At the transition-state theory on HSE06-D3(BJ)//r2SCAN+rVV10 level, the reaction SiH2CH3* → SiH* + CH4(g) (elimination from an adsorbed fragment; the group's CH3 leaves with one of its own H atoms) at two bonded surface atoms (Si-SiH2CH3 and Si-H) on H-terminated Si(110) except at the reaction site (slab model with a 1.25 nm² lateral cell) (remark: not checked against measurements) shows a lg(k/s⁻¹), path start → TS, at 400 °C of -7.1, a lg(k/s⁻¹), path start → TS, at 600 °C of -2.3, a lg(k/s⁻¹), path start → TS, at 800 °C of 0.7 and a lg(k/s⁻¹), path start → TS, at 1000 °C of 2.8.
At the transition-state theory on RPBE//r2SCAN+rVV10 level, the reaction O-Hf(NEt2)3* → O-Hf(NHEt)(NEt2)2* + CH2=CH2 (alkene elimination; following O-H* + Hf(NEt2)4 → O-Hf(NEt2)3* + HNEt2; the grafted Hf is bonded to one O and one OH of the surface) on hydroxylated α-cristobalite SiO2(101) with 4.9 single silanols per nm² (slab model with a 1.63 nm² lateral cell) (remark: not checked against measurements) shows a log k (base 10, s⁻¹) relative to an intermediate as the starting state, T = 100 °C of -15.9, a log k (base 10, s⁻¹) relative to an intermediate as the starting state, T = 200 °C of -9.7, a log k (base 10, s⁻¹) relative to an intermediate as the starting state, T = 300 °C of -5.7 and a log k (base 10, s⁻¹) relative to an intermediate as the starting state, T = 400 °C of -2.8.